Calculated properties

formula	space group	theory	magnetisation [T]	spin polarisation at Fermi level [%]
Rb3Tl2US6	C2/m	r2SCAN+rVV10	0.031	-12
InCr4Se8	F-43m	DFT-r2SCAN	0.43	100